[r²SCAN] Ge2Mn2Zr, (100)-oriented film, ≈8-Å-thick layer, indices in the ordered crystal's lattice basis: D(E) averaged from about 0.2 eV below to about 0.2 eV above EF = 0.551 states/eV per atom, spin polarization near the Fermi level = -23.97 %, highest spin moment of any atom = 4.039 Bohr magnetons
[SevenNet-l3i5 (machine-learned potential)] NbRu2Fe (P4/mmm): lowest zone-centre optic mode frequency (negative when imaginary) = 117.2 cm⁻¹
[PBEsol] Al3Ge2Mg3Zn (P31m), neutral magnesium self-interstitial (Mg_i), calculated in a cell of 27 atoms: D(E) averaged from about 0.4 eV below to about 0.4 eV above EF = 0.342 states/eV per atom
[LDA] orthorhombic thallium bromide, ultrathin sheet, 2-layer slab: VBM depth below vacuum = 5.45 eV
[MACE-MPA-0 (machine-learned potential)] Al4CoCu3 (P4/mmm): cell volume per atom = 12.7 Å³ per atom
[r²SCAN+SOC] Pt2Cu3Zn3 (Pmmm), neutral Zn vacancy (site 2 of 3), 32-atom cell: D(E) averaged from about 0.4 eV below to about 0.4 eV above EF = 0.264 states/eV per atom
[PBEsol] Mn5Si3-type Zr5Si3 (P63/mcm): D(E) averaged from about 0.4 eV below to about 0.4 eV above EF = 0.523 states/eV per atom
[v2-sregTM] Ni3Cu2Ga (P-3m1): calculated band gap Eg = 0.00 eV
[PET-MAD-S 1.6 (machine-learned potential)] Nb2Rh (I4/mcm): cell volume per atom = 17.2 Å³ per atom
[r²SCAN] TiCo2Al (P4/mmm), Zr substituting for Ti, 1 in 8: D(E) averaged from about 0.4 eV below to about 0.4 eV above EF = 0.322 states/eV per atom, spin polarization near the Fermi level = 81.97 %, net spin magnetic moment per cell = 8.228 Bohr magnetons, highest spin moment of any atom = 0.888 Bohr magnetons
[r²SCAN] MgMoN2 (P63/mmc), Na substituting for Mo, 1 in 8: cell length a = 2.944 Å, lattice parameter c = 10.45 Å, avg. dopant–NN distance (6 neighbors) = 2.231 Å, lattice volume change on a per-atom basis = 1.685 %
[r²SCAN+rVV10] cotunnite-type MnF2 (Pnma) (remark: not the ground state): highest spin moment of any atom = 4.479 Bohr magnetons; vs lab value: MnF2 (rutile, P42/mnm): ordered moment 5 μB (for Mn)
[rMS-RPBEl] MgCd2Se2Te (P3m1), (11-20) surface, 8.7 Å film: CBM depth below vacuum = 3.61 eV
[MACE-MPA-0 (machine-learned potential)] L21 InPd2Tm, neutral missing palladium atom (v_Pd), 32-atom cell, μi = μi(pure element): formation energy E_f = 1.31 eV
[MACE-MPA-0 (machine-learned potential)] MgScPtAu (F-43m), (110) surface, 9.2 Å film: surface energy γ = 0.97 J/m²
[PBEsol+DMFT] K4O5Rh (I4): largest local d moment surviving at long times in the paramagnet = 1.744 Bohr magnetons, max. instantaneous d moment = 2.200 Bohr magnetons
[SevenNet-l3i5 (machine-learned potential)] AlCoNiTa (F-43m): lowest zone-centre optic mode frequency (negative when imaginary) = -61.34 cm⁻¹
[PET-OMat-S (machine-learned potential)] SiZnZr2 (C2), molybdenum dopant on a zirconium site (Mo_Zr) (next to 3 Si and 4 Zn), substitution level 1/14: energy of substitution = 1.33 eV
[HSE06] C4MoNbTi6 (R3m), lead dopant on a titanium site (Pb_Ti) (site 1 of 2), substitution level 1/12: energy of substitution = 3.73 eV
[r²SCAN+SOC] C6Nb5Ti (C2/m), neutral missing niobium atom (v_Nb) (site 3 of 3), calculated in a cell of 36 atoms: D(E) averaged from about 0.4 eV below to about 0.4 eV above EF = 0.286 states/eV per atom
[r²SCAN] Au3Cu (Pmmn): D(E) averaged from about 0.2 eV below to about 0.2 eV above EF = 0.288 states/eV per atom
[PET-OMAD-S (machine-learned potential)] In7Mg (Fm-3m), neutral magnesium on the indium site (Mg_In) (next to 12 In), 32-site supercell, μ_Mg at the Mg-rich limit: formation energy E_f = -0.26 eV
[HSE06] Cu3Nb2O8 (P-1), (001) surface, 17.3 Å film (remark: not the ground state): magnetization M = 0.23 μB per atom
[optPBE-vdW] In5Ga3Se5S3 (P3m1), Sb substituting for S (site 1 of 3), 1 in 9 (remark: doubtful): net spin magnetic moment per cell = 0.124 Bohr magnetons, highest spin moment of any atom = 0.026 Bohr magnetons